* BAs (F-43m), Frank partial of interstitial type, Burgers vector 1/3⟨111⟩, line along ⟨110⟩, fault plane (111), lowest core structure found, dipole array with cores 17 Å apart: HSE06 on r²SCAN geometries (remark: not checked against measurements; the cell has little or no gap, so it may not be converged) average line energy of the As- and B-terminated dislocation cores, sum of core, elastic strain and fault terms 1.959 eV/Å
* AlSb (F-43m), perfect screw dislocation, Burgers vector 1/2⟨110⟩, line along ⟨110⟩, core structure: shuffle set, in the middle of a six-membered ring, dipole array with cores 21 Å apart: dielectric-dependent r²SCAN hybrid on r²SCAN geometries (remark: not checked against measurements) dislocation energy per unit length, including core and elastic contributions 0.709 eV/Å